Calculated properties

| formula | case | method | remark | log10 of the uptake rate on Mo(110) over that on Si3N4 (150 °C) | log10 of the uptake rate on Mo(110) over that on Si3N4 (250 °C) | log10 of the uptake rate on Mo(110) over that on Si3N4 (350 °C) |
|---|---|---|---|---|---|---|
| bare Mo(110) surface versus an amorphous Si3N4 surface with 4.3 NH2 per nm² and 4.3 NH per nm² | initial uptake of Mo(CO)6 after the inhibitor aniline (100 Pa; a layer with a one-molecule gap in each cell wherever it stays), 10 Pa precursor partial pressure | transition-state theory on optB88-vdW//r²SCAN+rVV10 (no better than guessing on published processes) | r2SCAN+rVV10 missed its lab check on sticking probabilities; first steps on ideal surfaces, not a film's selectivity; one patch of a glass that a learned potential made; the slab has a lower form; this approach missed its lab check on selectivity; uptake on Mo(110) may be too high | 10.4 | 9.2 | 8.4 |